Computed values

Crystal; Space group; Method; Result
ordered Ga0.5Al0.5; P-3m1, #164; r2SCAN; magnetization M 0.00 μB per atom
SrPd2H3; Immm, #71; r2SCAN; "calculated density 7.10 g/cm3; cohesive energy 3.29 eV/atom; DOS at the Fermi level 0.138 per eV per atom"
Li2HF; Pmc21; r2SCAN; static relative permittivity 5.1
NaLiMoO4; Imma, #74; r2SCAN; "high-frequency dielectric constant ε∞ 3.01; lowest optical phonon frequency 100 1/cm; highest phonon frequency at Γ with the non-analytical term correction 927 1/cm; in-phase vibration frequency of Li and its periodic replicas 258 1/cm"
K4Po3; P63mc, #186; r2SCAN+rVV10; formation energy -0.89 eV/atom
Li4TiGeO6; C2/c; r2SCAN; magnetization M 0.00 μB per atom
RhAsSe; P213, #198; r2SCAN+rVV10; cell volume per atom 17.5 Å³ per atom
LaBiS3; P21/m, #11; r2SCAN; cell volume per atom 26.4 Å³ per atom